Rb2 Se5 in C2/m, monoclinic, (010) surface plane, t_film = 21.2 Å by DFT-LDA => valence band maximum below the vacuum level 4.49 eV
CoC₄N₂H₄Cl₂ in Cmmm, orthorhombic, two-dimensional structure, 3-layer by HSE => CBM depth below vacuum 3.71 eV
TaMn4Rh in F-43m, Ru substituting for Rh, 1 in 4 by AM05 (remark: doubtful: the average over energy may be far from the value at the Fermi level itself, and can even change the other way) => DOS within ~0.4 eV of EF 1.291 states/eV per atom
MnPd5Bi in P4/mmm, neutral Mn-on-Bi antisite, 28-atom cell, from the pure elements by SOGGA (remark: doubtful: it includes the strain energy of another functional's geometry) => defect formation enthalpy ΔHf 2.04 eV
CaScCuS3 in Cmcm, Pb substituting for Sc, 1 in 6 by PBEsol+U => calculated max. energy gap near EF 1.185 eV, calculated gap between the highest occupied and lowest unoccupied levels 0.000 eV
Ga1 Ir1 Y1 in Pnma, orthorhombic, (001) surface plane, t_film = 11.5 Å by HSE03 (remark: doubtful: it includes the strain energy of another functional's geometry) => surface energy γ 1.55 J/m^2
Ag1 Cu1 Ni1 Sn1 in Ama2, orthorhombic, (010) surface plane, t_film = 13.4 Å by r²SCAN+rVV10 => calculated band gap 0.00 eV
GdHg, (110) film, about 13 Å thick, with Mn for the outermost Gd by GGA-PBEsol => net spin moment 3.07 μ_B/atom
Ca2 Ir1 La1 in Pnma, orthorhombic, (100) surface plane, t_film = 7.5 Å by GGA-PBEsol => DOS within ~0.2 eV of EF 0.927 states/eV per atom
TaPd2Zn, (110) film, about 8 Å thick, with Co for the outermost Pd by GGA-PBEsol => mean nearest-neighbour distance 2.550 Å, distance between the outermost atomic planes 5.957 Å, nearest-neighbor distance between a substituted site and the rest of the film 2.437 Å
Ta1 Zn3 in P6₃/mmc, hexagonal, Mn_Ta (site 2 of 2), 1 in every 12 substituted by vdW-DF2 => DOS within ~0.4 eV of EF 0.393 states/eV per atom, degree of spin polarisation around EF 4.66 %, net spin magnetic moment per cell 1.626 μ_B, largest on-site spin moment 2.217 μ_B
Ca3RhGa3Ge2 in P-62m, neutral Ge vacancy, 27-atom cell by DFT-LDA => DOS within ~0.4 eV of EF 0.474 states/eV per atom
Co2 Pd1 Pt1 in P4/mmm, tetragonal by GGA-PBEsol (remark: without LO-TO splitting) => highest phonon wavenumber at q = 0 (without LO–TO splitting) 263 cm⁻¹
Ge1 Pd1 Pt1 in P6₃mc, hexagonal, Vac_Ge⁰, calculated in a cell of 36 atoms by r²SCAN => DOS within ~0.4 eV of EF 0.347 states/eV per atom
ordered Mg₀.₂₅Cd₀.₅Hg₀.₂₅Te in P3m1, trigonal by N12-SX => calculated lowest direct bandgap 1.075 eV
Al4 Mn1 in I4/m, tetragonal by GGA-PBEsol => DOS within ~0.2 eV of EF 0.516 states/eV per atom, degree of spin polarisation around EF -28.36 %, largest on-site spin moment 1.439 μ_B